rev-vdW-DF2//r²SCAN+rVV10 gives the etch step H2O2(g) → H2O (near the surface, with no covalent bond to it) + O (on its neighbour Si and the site's own Si), with the surface's Si-Si (the named bond) parted (the first reaction of H2O2 near the Si-Si back bond of (*Si)3SiH) on Si(111) with every top Si atom bearing a single H (periodic surface cell, 1.15 nm² in area) (remark: r2SCAN+rVV10 missed its lab check on barriers; a structure isn't fully relaxed; another bond may react more easily) a barrier height measured from the adsorbed state of 0.80 eV, a ΔETS (relative to the separated reactants) of 0.63 eV, a reverse activation energy of 4.91 eV and an overall energy barrier (largest energy rise from any state to any later state) of 0.80 eV.
rev-vdW-DF2//r²SCAN+rVV10 predicts that the reaction Ru(tmm)(CO)3 → Ru(tmm)(CO)2* + CO (Ru(tmm)(CO)3 = tricarbonyl(trimethylenemethane)ruthenium) on amorphous Al2O3 with a surface F density of 7.2 nm⁻² (1.11 nm² of surface per supercell) (remark: r2SCAN+rVV10 missed its lab check on barriers; one patch of a glass that a learned potential made; the slab has a lower form) has a barrier height measured from the adsorbed state of 1.66 eV and a saddle-point energy relative to the isolated reactants of 0.69 eV.